Simulation summary

## amorphous SiO2 with 4.1 OH/nm², band of the Si-O stretch of OH bonded to Si (mixed with the motion of the slab's own bonds; 4 modes per cell) at the reacting site before the step O-H* + SiMe3(NMe2) → O-SiMe2(NMe2)* + CH4, 1.5 nm² supercell
rev-vdW-DF2 results
remark: one small patch, and a learned potential made the glass
bond length averaged over the stretching bonds: 1.633 Å

## fully passivated Si(100)-2×1 with one NH2 on each dimer atom along one side of the row and one H on each along the other, band of the symmetric N-H stretch of NH2 bonded to Si (4 modes per cell) at the reacting site before the step N-H* + HfCl4 → N-HfCl3* + HCl, 1.2 nm² supercell
PBEsol results
bond length averaged over the stretching bonds: 1.024 Å